First-principles data

## FePd₆Zn₅ (#12), Pd_Zn⁰ center (next to 2 Fe, 8 Pd and 2 Zn), 24-atom simulation cell, with respect to the elemental phases
DFT-PBEsol results
E_f: 0.5 eV